Simulation summary

DFT-r2SCAN run on PrPdHg5 [P4/mmm], (001) surface finished: r²SCAN adsorption energy E_ads of molecularly adsorbed H2S = -0.36 eV
DFT-r2SCAN run on AlNi6Mn [P4/mmm], (112) slab finished: r²SCAN adsorption energy E_ads of molecularly adsorbed H2S = -0.72 eV
DFT-r2SCAN run on NiMoWP3 [C2/m], (100) slab finished: r²SCAN adsorption energy E_ads of molecularly adsorbed H2S = -1.14 eV
DFT-r2SCAN run on Pd3NaB [P6/mmm], (0001) slab finished: r²SCAN adsorption energy E_ads of molecularly adsorbed H2S = -0.73 eV
DFT-r2SCAN run on VCo2Ni [P4/mmm], (111) surface finished: r²SCAN adsorption energy E_ads of molecularly adsorbed H2S = -0.68 eV
DFT-r2SCAN run on ZnNiGd [P-62m], (11-21) slab finished: r²SCAN adsorption energy E_ads of molecularly adsorbed H2S = -0.64 eV
DFT-r2SCAN run on Ga2Ni3Tm [P6/mmm], (0001) slab finished: r²SCAN adsorption energy E_ads of molecularly adsorbed H2S = -0.91 eV
DFT-r2SCAN run on Zn3Pd2Sr [Cmcm], (100) slab finished: r²SCAN adsorption energy E_ads of molecularly adsorbed H2S = -0.57 eV